| Formula | System | Theory | Remark | XPS chemical shift of Hf 4f7/2 from the substrate component [eV] |
|---|---|---|---|---|
| OH-terminated amorphous HfO2 (6.7 OH nm⁻²) | surface Hf atom (bonded to 5 O, and to O of the adsorbate; 2.4 Å below the adsorbate-free surface's top heavy atom) beside intact adsorbed CF3COOH, adsorbed at an areal density of 0.84/nm² | HSE06 ΔSCF on r²SCAN+rVV10 geometries | its lab check passed, but had no case like this; one small patch, and a learned potential made the glass; at best metastable, as a reacted form is lower; a bond of the surface opens; less sure for a transition metal in a compound | 0.32 |